InAsS<sub>4</sub> [I-4] / PET-OMAD-S+D3(BJ) (machine-learned potential) (remark: doubtful: it relaxed to a cell whose proportions differ from the given one's by over 8%) / Voigt–Reuss–Hill shear modulus: 15.01 GPa / Young's modulus (Voigt–Reuss–Hill average): 37.61 GPa / elastic stiffness coefficient c<sub>11</sub>: 38.84 GPa / elastic stiffness coefficient c<sub>12</sub>: 11.11 GPa / elastic stiffness coefficient c<sub>13</sub>: 23.60 GPa / elastic stiffness coefficient c<sub>33</sub>: 38.78 GPa
AlTe [R-3m], initial symmetry R-3m / r2SCAN+D3(BJ) / calculated smallest valence-to-conduction band gap at the same k-point: 2.039 eV
In<sub>4</sub>P<sub>3</sub>As [P3m1] / GFN1-xTB (tight binding) / lowest q = 0 optical phonon frequency ν<sub>opt</sub> (minus sign if imaginary): 29.00 1/cm
HfGeO4 [Cmmm] / SevenNet-0 (machine-learned potential) (remark: without LO-TO splitting) / highest phonon wavenumber at q = 0 (without LO–TO splitting): 767 1/cm
AuCaF<sub>5</sub> [P-1], (001) plane strained biaxially by +1%, remaining dimensions unchanged / HSE06 / calculated band gap: 4.51 eV
ZrRu<sub>4</sub>Ge<sub>3</sub> [Im-3m] / r2SCAN+D3(BJ) / density of states within about 0.4 eV of the Fermi energy: 0.290 states/eV per atom / enthalpy of mixing ΔH<sub>mix</sub> from the Pm-3m end members RuGe and RuZr: -46.34 meV atom⁻¹
Ti<sub>6</sub>O [P-31m] / HSE06 (remark: without LO-TO splitting) / highest phonon wavenumber at q = 0 (without LO–TO splitting): 511 1/cm
YSr<sub>2</sub>SbO<sub>6</sub> [C2/m] / TASK / calculated smallest valence-to-conduction band gap at the same k-point: 5.452 eV
CuIrHf [Cmcm] / PET-OMat-S (machine-learned potential) (remark: without LO-TO splitting) / highest phonon wavenumber at q = 0 (without LO–TO splitting): 240 1/cm
AlZn<sub>2</sub>Au<sub>3</sub> [Cmmm], 5 GPa / HSE06 / density of states within about 0.2 eV of the Fermi energy: 0.165 states/eV per atom
Zn<sub>3</sub>MgSe<sub>3</sub>Te [P3m1] / HSE06 (remark: without LO-TO splitting) / highest phonon wavenumber at q = 0 (without LO–TO splitting): 303 1/cm
ZnSn<sub>2</sub>Mg<sub>3</sub>O<sub>6</sub> [Pm] / B3LYP / calculated band gap: 3.35 eV
SrBa<sub>3</sub>N<sub>4</sub>I<sub>2</sub> [P1] / r2SCAN-L / formation energy per atom: -1.19 eV atom⁻¹
ZnLiSH [R-3m] / HSE06 / formation energy per atom: -0.69 eV atom⁻¹
In3GaAlN5 [R3m] / r2SCAN / lattice parameter a: 3.369 angstrom / c: 41.77 angstrom / ρ<sub>calc</sub>: 6.204 g/cm^3 / mean nearest-neighbour distance: 2.024 angstrom
InScN<sub>2</sub> [R-3m], 2 GPa / PBEsol / volume: 11.7 Å³/atom